At the r2SCAN+rVV10 shifted to the HSE06 gap level, C$_{13}$H$_{12}$S$_2$ [P2$_1$2$_1$2, No. 18] shows a n(0) of 1.89, an optical dielectric constant of 3.56, a real part of the complex refractive index at 589 nm of 1.95, a Δn(λ → ∞) of 0.242, a birefringence Δn at 589 nm of 0.282 and a ν$_d$ of 20.

At the r2SCAN shifted to the HSE06 gap level, TlY(CO3)2 [C2/c] shows a n(0) of 1.80, an optical dielectric constant of 3.23, a real part of the complex refractive index at 589 nm of 1.82, a Δn(λ → ∞) of 0.129, a birefringence Δn at 589 nm of 0.137 and a ν$_d$ of 42.

According to r2SCAN+U shifted to the HSE06 gap, the lithium cobalt manganese oxide Li$_5$Co$_2$MnO$_8$ [P1, No. 1] has a n(0) of 2.33, an optical dielectric constant of 5.42, a real part of the complex refractive index at 589 nm of 2.49, a Δn(λ → ∞) of 0.238, a birefringence Δn at 589 nm of 0.311 and a ν$_d$ of 9.2.

According to r2SCAN shifted to the HSE06 gap, Ti$_2$CuLa$_5$O$_7$S$_5$ [Pnma, No. 62] has a n(0) of 2.41, an optical dielectric constant of 5.82, a real part of the complex refractive index at 589 nm of 2.58, a Δn(λ → ∞) of 0.075, a birefringence Δn at 589 nm of 0.166 and a direct-transition absorption onset at α = 1 × 10⁴ cm⁻¹ of 2.59 eV.

According to r2SCAN+rVV10 shifted to the HSE06 gap, P$_2$Se [Cm, No. 8] has a n(0) of 2.82, an optical dielectric constant of 7.97, a real part of the complex refractive index at 589 nm of 3.16, a Δn(λ → ∞) of 0.553, a birefringence Δn at 589 nm of 0.627 and a direct-transition absorption onset at α = 1 × 10⁴ cm⁻¹ of 1.85 eV.

According to r2SCAN+rVV10 shifted to the HSE06 gap, the calcium arsenide Ca$_4$As$_3$ [Pbam, No. 55] has a n(0) of 2.89, an optical dielectric constant of 8.36, a real part of the complex refractive index at 589 nm of 3.43, a Δn(λ → ∞) of 0.093, a birefringence Δn at 589 nm of 0.116 and a direct-transition absorption onset at α = 1 × 10⁴ cm⁻¹ of 2.07 eV.

At the r2SCAN+U shifted to the HSE06 gap level, Cs2TlCoF6 [Immm] shows a n(0) of 1.70, an optical dielectric constant of 2.90, a real part of the complex refractive index at 589 nm of 1.76, a direct-transition absorption onset at α = 1 × 10⁴ cm⁻¹ of 2.68 eV, a calculated onset energy in excess of the band gap E$_g$ of 0.03 eV and a direct-transition absorption onset at α = 10 × 10⁴ cm⁻¹ of 3.83 eV.

At the r2SCAN+rVV10 shifted to the HSE06 gap level, the cesium rubidium bromide CsRb$_3$Br$_4$ [Pm-3m, No. 221] shows a n(0) of 1.60, an optical dielectric constant of 2.57, a real part of the complex refractive index at 589 nm of 1.63, a ν$_d$ of 38, a direct-transition absorption onset at α = 1 × 10⁴ cm⁻¹ of 5.46 eV and a calculated onset energy in excess of the band gap E$_g$ of 0.06 eV.

According to r2SCAN+rVV10 shifted to the HSE06 gap, the rubidium calcium zinc chloride RbCaZnCl$_5$ [C2/c, No. 15] has a n(0) of 1.64, an optical dielectric constant of 2.68, a real part of the complex refractive index at 589 nm of 1.66, a Δn(λ → ∞) of 0.018, a birefringence Δn at 589 nm of 0.019 and a ν$_d$ of 46.

According to r2SCAN+U+rVV10 shifted to the HSE06 gap, the sodium lithium cobalt chloride NaLiCoCl$_4$ [C2, No. 5] has a n(0) of 1.68, an optical dielectric constant of 2.82, a real part of the complex refractive index at 589 nm of 1.70, a Δn(λ → ∞) of 0.036, a birefringence Δn at 589 nm of 0.037 and a ν$_d$ of 39.

According to r2SCAN+rVV10 shifted to the HSE06 gap, TlICl [I4/mmm, No. 139] has a n(0) of 2.27, an optical dielectric constant of 5.17, a real part of the complex refractive index at 589 nm of 2.48, a Δn(λ → ∞) of 0.762, a birefringence Δn at 589 nm of 1.059 and a direct-transition absorption onset at α = 1 × 10⁴ cm⁻¹ of 2.68 eV.

At the r2SCAN+rVV10 shifted to the HSE06 gap level, Ca3PbPo4 [Pmmm] shows a n(0) of 3.13, an optical dielectric constant of 9.82, a real part of the complex refractive index at 589 nm of 3.87, a Δn(λ → ∞) of 0.369, a birefringence Δn at 589 nm of 1.098 and a direct-transition absorption onset at α = 1 × 10⁴ cm⁻¹ of 1.68 eV.